DFT results

crystal, space group, case, functional, result
FrAt, Pm-3m, -, DFT (r2SCAN), unit cell dimension a 4.791 angstrom
CsMg2Cd2As3, Pmmm, "Ag substituting for Cd, 1 in 8", DFT (r2SCAN), unit cell dimension a 4.468 angstrom; lattice parameter b 4.486 angstrom; cell parameter along the c axis 10.88 angstrom; average bond length at the dopant site (4 nearest neighbors) 2.753 angstrom; lattice volume change on a per-atom basis -0.901 %
scheelite-type CaMoO4, I41/a, "Ir-for-Ca substitution, 1 in 8", hybrid DFT (HSE06), unit cell dimension a 5.238 angstrom; cell parameter along the c axis 11.34 angstrom; average bond length at the dopant site (8 nearest neighbors) 2.424 angstrom; lattice volume change on a per-atom basis -1.130 %
LaRh2Zn5, Immm, "Ag substituting for Zn (9-fold site), 1 in 20", DFT (r2SCAN), unit cell dimension a 4.028 angstrom; lattice parameter b 7.520 angstrom; cell parameter along the c axis 9.265 angstrom; average bond length at the dopant site (9 nearest neighbors) 2.783 angstrom; lattice volume change on a per-atom basis 0.786 %
InAl4PSb4, I-4, "As substituting for Sb, 1 in 12", DFT (r2SCAN), unit cell dimension a 9.580 angstrom; cell parameter along the c axis 6.069 angstrom; average bond length at the dopant site (4 nearest neighbors) 2.545 angstrom; lattice volume change on a per-atom basis -1.577 %
Ta7Mo, Cmmm, -, DFT (r2SCAN), unit cell dimension a 6.576 angstrom; lattice parameter b 13.16 angstrom; cell parameter along the c axis 3.268 angstrom
AlB2-type ZrB2, P6/mmm, "W substituting for Zr, 1 in 8", DFT (r2SCAN), unit cell dimension a 3.147 angstrom; cell parameter along the c axis 3.513 angstrom; average bond length at the dopant site (12 nearest neighbors) 2.500 angstrom; lattice volume change on a per-atom basis -2.376 %
BaTlSb, P63mc, -, hybrid DFT (HSE06), unit cell dimension a 4.910 angstrom; cell parameter along the c axis 11.19 angstrom; crystallographic density D_x 6.589 g/cm^3; mean nearest-neighbor separation 3.236 angstrom; separation of the closest pair of atoms 3.137 angstrom